Computed values

At the DFT (r2SCAN) level, crystalline WC on amorphous HfSiO4 (remark: a learned potential made the glass; this method failed its lab check) shows a gate electrode EWF of 4.484 eV.
According to r2SCAN+rVV10, Bi(0001) on In2O3(110) (bixbyite structure) (remark: this method failed a lab check: a work of adhesion's change between two substrates) has an interfacial work of separation of 0.63 J/m^2, a work of adhesion (lesser of the work of separation and twice the metal surface energy) of 0.62 J/m^2 and an equilibrium contact angle of 0 degrees.
At the r2SCAN+rVV10 with HSE06 band edges level, the Pt(111)–MgSiN2(010) interface shows a Schottky barrier Φ_n of 3.48 eV.
According to r2SCAN+rVV10, the ZnSe(110)/CuBr(110) interface (remark: not checked against measurements) has a valence band offset ΔE_v (positive if lower in CuBr) of -1.02 eV and a conduction band offset ΔE_c (positive if lower in CuBr) of -0.11 eV.
At the r2SCAN+rVV10 with HSE06 band edges level, the LaMg3(100)/PtP2(100) interface (remark: this method failed a lab check: a barrier's change between two metals on one substrate) shows a Schottky barrier Φ_n of 1.16 eV and a Schottky barrier Φ_p of 0.60 eV.
At the r2SCAN with hybrid band edges level, a-Si0.6B0.4O1.8 in contact with ML WS2 (remark: a learned potential made the glass; this method failed its lab check) shows a conduction band offset (CBO, Si0.6B0.4O1.8 relative to WS2) of 3.089 eV and a valence band offset (VBO, barrier for holes) of 5.216 eV.
At the r2SCAN+rVV10 level, YMg(100) on top of BaTe3(001) shows a shortest nearest-neighbour distance across the interface of 2.97 angstrom and a dipole potential step across the interface of -2.02 eV.
At the r2SCAN+rVV10 level, the TiN(001)–La-terminated La2SiO5(010) interface shows an interface distance d_int of 2.05 angstrom.
At the DFT (r2SCAN) level, the In/GaAs(110) contact shows an interfacial energy of 0.25 J/m^2.
At the DFT (r2SCAN) level, the Ge/Si(110) heterostructure with an interfacial Ge or Si atom replaced by Pb (1.59×10¹⁴ atoms/cm²) shows an energy change on moving the impurity from bulk silicon to the interface of 0.00 eV, an energy change on moving the impurity from bulk germanium to the interface of -0.01 eV, a partitioning energy (bulk Ge minus bulk Si) of 0.01 eV and a shift in the band lineup of Ge with respect to Si of -0.01 eV.
At the r2SCAN with HSE06 band edges level, the crystalline HfTiN2/a-HfO2 interface, with 4.5 O/nm² at the interface (remark: a learned potential made the glass; doubtful) shows a Schottky barrier Φ_p of 3.577 eV.
At the DFT (r2SCAN) level, Mn3Pt on amorphous Al2O3 (remark: a learned potential made the glass; this method failed a lab check: effective work function on HfO₂) shows a gate electrode EWF of 4.444 eV.
At the r2SCAN+rVV10 level, a bilayer of PbO shows a work of adhesion of 0.342 J/m^2, a shear stiffness K_s of 43.1 GPa/nm and a z_min(upper-layer nuclei) − z_max(lower-layer nuclei) of 2.701 angstrom.
According to r2SCAN+rVV10, P63/mmc Ti(10-10) on R-3c ScBO3(10-14) has a shortest nearest-neighbour distance across the interface of 1.92 angstrom and a dipole potential step across the interface of 0.44 eV.
At the DFT (r2SCAN) level, Zr6FeAl2 on AlAs(001) shows an interfacial energy of -0.04 J/m^2.
At the r2SCAN+rVV10 level, the Pd(111)–Hf-terminated HfB2(0001) interface shows an interface distance d_int of 2.26 angstrom.
At the r2SCAN+rVV10 level, AgInS2(103) on top of AgGaSe2(103), lattice match 4 shows an interfacial work of separation of 1.37 J/m^2, a smallest atom-to-atom distance between the two slabs of 2.29 angstrom and a potential energy step across the interfacial dipole layer of 0.48 eV.
At the r2SCAN+rVV10 with HSE06 band edges level, the LaPt2(111)/KLaTe2(0001) interface (remark: this method failed a lab check: a barrier's change between two metals on one substrate) shows a Schottky barrier Φ_n of 0.15 eV and a Schottky barrier Φ_p of 1.81 eV.
At the DFT (r2SCAN) level, the PtCoO2/Ge(110) contact shows an interfacial energy of -1.33 J/m^2.
At the r2SCAN with HSE06 band edges level, NiGe on 4H-SiC(0001) (remark: this method failed its lab check) shows a Schottky barrier Φ_n of 1.59 eV and a Schottky barrier Φ_p of 1.54 eV.
According to r2SCAN+rVV10, the RuAl(110)–La2SiO5(−101) interface has an interface distance d_int of 2.20 angstrom.
According to DFT (r2SCAN), Nb3Ga2 on CdTe(110) has an interfacial energy of 1.19 J/m^2.
At the r2SCAN with HSE06 band edges level, the VSi2/Si(001) contact, with Ag segregated at the interface (remark: this method failed its lab check) shows a Schottky barrier Φ_n of 0.60 eV and a Schottky barrier Φ_p of 0.52 eV.
According to r2SCAN+rVV10, the RuAl(110)–Li2O(111) interface has an interface distance d_int of 2.49 angstrom.
At the r2SCAN with HSE06 band edges level, Zr3Si2 on Si(001), with segregated Sr (remark: this method failed its lab check) shows a Schottky barrier Φ_n of 0.14 eV and a Schottky barrier Φ_p of 0.98 eV.
According to dielectric-dependent PBE0, amorphous Si2Ta2O9 on monolayer MoTe2 (remark: a learned potential made the glass; this method failed its lab check) has a theoretical dielectric film band gap (E_g) of 6.758 eV.
According to r2SCAN+rVV10, the Cu(001)–ε-TaN-type TaN(11−20) interface has an interfacial work of separation of 2.08 J/m^2, a work of adhesion (lesser of the work of separation and twice the metal surface energy) of 2.08 J/m^2, an equilibrium contact angle of 88 degrees and an interface distance d_int of 1.88 angstrom.
According to r2SCAN+rVV10, V3Si(110) on top of ZnSe(110) (remark: this method failed a lab check: work of separation) has an interfacial work of separation of 2.51 J/m^2.
At the r2SCAN+rVV10 with HSE06 band edges level, the Pd(111)–Sr-terminated SrHfO3(010) interface shows a Schottky barrier Φ_n of 3.14 eV.
According to r2SCAN with HSE06 band edges, the crystalline Pt3Ti/a-HfO2 interface, with 7 O/nm² at the interface (remark: a learned potential made the glass; doubtful) has a Schottky barrier Φ_p of 2.786 eV.
According to DFT (r2SCAN), AuAl2 on SiGe(001) has an interfacial energy of 1.08 J/m^2.
At the r2SCAN with HSE06 band edges level, the Nb3Sn/AlN(000-1) contact (remark: this method failed its lab check) shows a Schottky barrier Φ_n of 1.93 eV and a Schottky barrier Φ_p of 3.67 eV.